Computed values

| formula | case | method | remark | quadrupole coupling C_Q of ⁷¹Ga [MHz] | field-gradient asymmetry η |
|---|---|---|---|---|---|
| amorphous mixed oxide of indium, gallium and zinc in the atomic proportions 1:1:2 | Ga atom (neighbours O at 1.83, 1.84 and 1.85 Å; H at 1.63 Å; nearest metal Ga at 3.07 Å; 1.63 Å from the defect) at an O vacancy holding one H (charge +1; as H on metal; the missing O was bonded to 1 In, 1 Ga and 2 Zn; nearest metals Ga at 1.8 Å, Zn at 2.2 Å, In at 2.5 Å, Zn at 2.9 Å and Ga at 3.2 Å) | HSE06 on r2SCAN geometries | such values missed their lab check; a learned potential made the glass | 11.3 | 0.83 |